Calculated properties

r²SCAN run on V2GeN in #194, neutral missing N atom (Va_N) finished: vacancy-induced Δμ_tot = 0.00 μ_B
RPBE run on PbLaO(102) surface in #129 finished: RPBE adsorption energy of N = 0.28 eV